Simulation summary

bare W(110) surface, surface W atom (bonded to 10 W, and to 2 N of the adsorbate; level with the adsorbate-free surface's top heavy atom; one of 2 alike) beside intact adsorbed N2, surface coverage 0.88 nm⁻² by r2SCAN ΔSCF on r2SCAN+rVV10 geometries (remark: its lab check passed, but had no case like this) -> W 4f7/2 binding energy (referenced to the Fermi level, calibrated to one measured line) 31.52 eV, W 4f7/2 core-level shift with respect to the substrate line 0.13 eV, initial-state W 4f7/2 chemical shift referenced to the substrate signal 0.29 eV, final-state relaxation term in BE(W 4f7/2) − BE(substrate W 4f7/2) -0.16 eV